Calculated properties

optB88-vdW//r2SCAN+rVV10 run on amorphous HfO2 with 6.7 OH/nm², SiH3Cl adsorbed, 1.19 nm² surface unit cell (remark: not checked against measurements; one patch of a glass that a learned potential made) finished: energy of molecular adsorption, with negative values meaning bound = -0.57 eV
RPBE//r2SCAN+rVV10 run on clean (100)-oriented TiN surface, H2 adsorbed on a full inhibitor layer of iodoethane (bound by EtI → C2H5* + I*; 1.7 per nm²), 1.78 nm² surface unit cell (remark: r2SCAN+rVV10 missed its lab check on layers' densities and losses) finished: energy of molecular adsorption, with negative values meaning bound = 0.08 eV